Simulation summary

zinc-blende InP (space group F-43m), P on In's site, net spin 0 μB at charge +2 and 1 μB at charge +1 by DD-r2SCAN → transition level above valence band (+2/+1) 0.95 eV, transition level below conduction band (+2/+1) 0.53 eV
single Ru adatom on Cu(100) with 0.25 ML W substituted into the top layer by GGA-PBEsol (remark: a lower site may have been missed; the added element's arrangement is assumed) → distance to the nearest W atom (at the easiest hop's saddle) 2.14 Å, height above the clean surface's outermost atom (at the easiest hop's saddle) 1.59 Å, Bader charge (at the easiest hop's saddle) -0.17 e, magnitude of its Hirshfeld spin moment (at the easiest hop's saddle) 0.00 μB